First-principles data

- (La, Ta)-codoped t-Hf₀.₅Zr₀.₅O₂ (P42/nmc) with dopants on 6.25% and 6.25% of cation sites, respectively, εxx = εyy = -2% referred to the polar phase's (001) plane, this phase's own lowest-energy orientation, one SQS realization, Hf₁₄Zr₁₄La₂Ta₂O₆₄: r2SCAN+rVV10 effective coordination number of Ta 4.7, mean bond length of Ta 1.942 Å, effective coordination number of O 3.2, mean bond length of O 2.134 Å
- monoclinic (P21/c) Hf0.5Zr0.5O2 with Al on 3.12% of the cation sites and Ta on 3.12% of the cation sites, stress-free, one quasi-random Hf15Zr15AlTaO64 cell: r2SCAN+rVV10 effective coordination number of Ta 6.5, mean bond length of Ta 2.039 Å, effective coordination number of O 3.4, mean bond length of O 2.123 Å
- monoclinic P21/c Hf₀.₅Zr₀.₅O₂ co-doped with Al (12.5%) and Ta (12.5%) on the cation sublattice, fully relaxed, single Hf₁₂Zr₁₂Al₄Ta₄O₆₄ SQS: r2SCAN+rVV10 effective coordination number of Ta 6.4, mean bond length of Ta 2.030 Å, effective coordination number of O 3.2, mean bond length of O 2.086 Å
- (La, Ta)-codoped t-Hf₀.₅Zr₀.₅O₂ (P42/nmc) with dopants on 12.5% and 12.5% of cation sites, respectively, fully relaxed, single Hf₁₂Zr₁₂La₄Ta₄O₆₄ SQS: r2SCAN+rVV10 (remark: the tetragonal cell is distorted, and is tetragonal only on average) effective coordination number of Ta 5.3, mean bond length of Ta 1.970 Å, effective coordination number of O 3.1, mean bond length of O 2.135 Å